DFT results

| compound | space group | theory | remark | result |
|---|---|---|---|---|
| Sc6As5Se | C2/m, #12 | r²SCAN | 100% if the elements aren't told apart | percentage area of the main crystallographic form in the equilibrium habit 67 % |
| Li13Mg3 | Amm2, #38 | r2SCAN+rVV10 | 37% if the elements aren't told apart | percentage area of the main crystallographic form in the equilibrium habit 17 % |
| Mg5Al7O16 | P2/m, #10 | r²SCAN | 72% if the elements aren't told apart | percentage area of the main crystallographic form in the equilibrium habit 42 % |
| Sc2MgCu3 | P4/mmm, #123 | r²SCAN | 65% if the elements aren't told apart | percentage area of the main crystallographic form in the equilibrium habit 36 % |
| Y4Mg3Sn | R-3m | r2SCAN+rVV10 | 65% if the elements aren't told apart | percentage area of the main crystallographic form in the equilibrium habit 34 % |
| TaVMo2B4 | Cm, #8 | r²SCAN | 56% if the elements aren't told apart | percentage area of the main crystallographic form in the equilibrium habit 29 % |
| Th5GeSe4 | Immm | r2SCAN+rVV10 | 97% if the elements aren't told apart | percentage area of the main crystallographic form in the equilibrium habit 64 % |
| MoNi2Ir | Pnma, #62 | r²SCAN | 36% if the elements aren't told apart | percentage area of the main crystallographic form in the equilibrium habit 20 % |
| HfTi3N4 | Cmmm, #65 | r2SCAN+rVV10 | 100% if the elements aren't told apart | percentage area of the main crystallographic form in the equilibrium habit 67 % |
| SrLaMnTaO6 | P21 | r²SCAN | - | percentage area of the main crystallographic form in the equilibrium habit 16 % |
| La4Mg3In | R-3m, #166 | r2SCAN+rVV10 | 76% if the elements aren't told apart | percentage area of the main crystallographic form in the equilibrium habit 38 % |
| Ni5Pt6 | P1 | r²SCAN | 74% if the elements aren't told apart | percentage area of the main crystallographic form in the equilibrium habit 19 % |
| Tb4ZnSe3 | I4/mmm, #139 | r²SCAN | 100% if the elements aren't told apart | percentage area of the main crystallographic form in the equilibrium habit 67 % |
| Bi3Te2S2 | C2/m, #12 | r2SCAN+rVV10 | with most of the surface rearranged | percentage area of the main crystallographic form in the equilibrium habit 47 % |
| MnFeGa2 | Pmmm, #47 | r²SCAN | 84% if the elements aren't told apart | percentage area of the main crystallographic form in the equilibrium habit 44 % |
| Fe4Ni5Zn | C2/m, #12 | r²SCAN | 53% if the elements aren't told apart | percentage area of the main crystallographic form in the equilibrium habit 30 % |
| Tl2Ni3F8 | R-3m, #166 | r2SCAN+U | - | percentage area of the main crystallographic form in the equilibrium habit 76 %; equilibrium crystal shape (ECS) flatness 6.56; elongation of the equilibrium crystal shape 1; energy of formation for a particle 5 nanometres in size -2.129 eV per atom |
| Ta3GaSi | Cmmm, #65 | r²SCAN | 50% if the elements aren't told apart | percentage area of the main crystallographic form in the equilibrium habit 28.5 % |
| V6MnGa | P4/mmm, #123 | r²SCAN | 44% if the elements aren't told apart | percentage area of the main crystallographic form in the equilibrium habit 31 % |
| Hf4CN | Imma, #74 | r²SCAN | 79% if the elements aren't told apart | percentage area of the main crystallographic form in the equilibrium habit 53 % |
| WO(SO4)2 | P21/c, #14 | r²SCAN | - | percentage area of the main crystallographic form in the equilibrium habit 65 %; elongation of the equilibrium crystal shape 1.47 |
| Hf5BN4 | I4/m, #87 | r2SCAN+rVV10 | 86% if the elements aren't told apart | percentage area of the main crystallographic form in the equilibrium habit 56 % |
| Ta3W6Mo | P21/m | r²SCAN | 76% if the elements aren't told apart | percentage area of the main crystallographic form in the equilibrium habit 26 % |
| Hf3SnO8 | P1, #1 | r²SCAN | - | percentage area of the main crystallographic form in the equilibrium habit 23 %; equilibrium crystal shape (ECS) flatness 1.15 |
| Ti5NbC3 | C2/m, #12 | r²SCAN | 70% if the elements aren't told apart | percentage area of the main crystallographic form in the equilibrium habit 50 % |
| MnFeCo2 | P4/mmm | r²SCAN | 33% if the elements aren't told apart | percentage area of the main crystallographic form in the equilibrium habit 22 % |
| Ti2WPd | P4/mmm, #123 | r²SCAN | 41% if the elements aren't told apart | percentage area of the main crystallographic form in the equilibrium habit 26 % |
| clinopyroxene ZnSiO3 | - | r²SCAN | - | percentage area of the main crystallographic form in the equilibrium habit 23 % |
| LaTh3S4 | C2/m | r²SCAN | 99% if the elements aren't told apart | percentage area of the main crystallographic form in the equilibrium habit 66 % |
| YTa3C4 | Cmmm, #65 | r²SCAN | 100% if the elements aren't told apart | percentage area of the main crystallographic form in the equilibrium habit 68 % |
| Hf2ZnAl3 | R-3m, #166 | r²SCAN | 54% if the elements aren't told apart | percentage area of the main crystallographic form in the equilibrium habit 26 % |
| Au7Zn | C2/m, #12 | r2SCAN+rVV10 | 38% if the elements aren't told apart | percentage area of the main crystallographic form in the equilibrium habit 25 % |